Simulation summary

At the transition-state theory on rev-vdW-DF2//r2SCAN+rVV10 level, HfCl4 adsorbed on a full inhibitor layer of 3-hexyne (bound by hexyne → C6H9* + ½ H2; 2.8 per nm²) on bare TiN(100) (1.78 nm² cell, gas at 10 Pa) (remark: not checked against measurements; its electronic state is in doubt; with estimated vibrations) shows a log₁₀ of the equilibrium fractional surface coverage of the undissociated molecule at 250 °C, reactions excluded of -10.1. According to transition-state theory on rev-vdW-DF2//r2SCAN+rVV10, (cyclopentadienyl)tris(dimethylamido)hafnium adsorbed on a full inhibitor layer of butylphosphonic acid (bound by BuPO3H2 + OH* → PC4H10O3* + H2O; 3.4 per nm²), less one molecule per cell, on a-SiO2 with an OH site density of 4.1 sites/nm² (1.45 nm² cell, gas at 10 Pa) (remark: not checked against measurements; one patch of a glass that a learned potential made; the slab has a lower form; with estimated vibrations) has a log₁₀ of the equilibrium fractional surface coverage of the undissociated molecule at 250 °C, reactions excluded of -7.0.